1. LaFeGe (P4/nmm, no. 129): DFT-HSE06 formation energy -0.10 eV/atom
2. Y2Ni2Cu2ZnCd (Pc, no. 7), superlattice with 2/2 periodicity: DFT-PBEsol formation energy -0.25 eV/atom
3. Ti3Ag (Pm-3n, no. 223): rSCAN (remark: doubtful: it includes the strain energy of another functional's geometry) formation energy 0.02 eV/atom
4. CaMgZn2O2S2 (P3m1, no. 156), superlattice with 1/1 periodicity: LAK (remark: doubtful: it includes the strain energy of another functional's geometry) formation energy -1.94 eV/atom
5. BaCaMg4Sb4 (Cmmm, no. 65), superlattice with 1/1 periodicity: DFT-HSE06 formation energy -0.76 eV/atom
6. ordered YSn0.5Ge0.5 (Amm2, no. 38), superlattice with 1/1 periodicity: vdW-DF-C09 (remark: doubtful: it includes the strain energy of another functional's geometry) formation energy -0.90 eV/atom
7. AgGa2S3Br (Cm): DFT-r2SCAN formation energy -0.76 eV/atom
8. ordered InSb0.5As0.5 (Cm, no. 8): DFT-PBEsol formation energy -0.10 eV/atom
9. Ta2Nb2C3 (R3m, no. 160), superlattice with 4/4 periodicity: DFT-r2SCAN formation energy -0.73 eV/atom
10. Ti2CuZn3 (R-3m): PET-OMat-S (machine-learned potential) formation energy -0.18 eV/atom
11. LaGdTa2O8 (P2, no. 3), superlattice with 1/1 periodicity: DFT-PBEsol formation energy -3.33 eV/atom
12. AgInS2 (R3m, no. 160): DFT-HSE06 (remark: doubtful: it includes the strain energy of another functional's geometry) formation energy -0.43 eV/atom
13. FeCoZnSi (P4/mmm, no. 123), superlattice with 1/1 periodicity: DFT-PBEsol formation energy -0.36 eV/atom
14. Ga2SSe2 (I41md, no. 109): DFT-HSE06 formation energy -0.71 eV/atom
15. Ga4P2AsSb (I-4, no. 82): DFT-PBEsol formation energy -0.28 eV/atom
16. ordered Hf0.5Ti0.5Pd3 (P4/mmm, no. 123), superlattice with 2/2 periodicity: DFT-HSE06 (remark: doubtful: it includes the strain energy of another functional's geometry) formation energy -0.90 eV/atom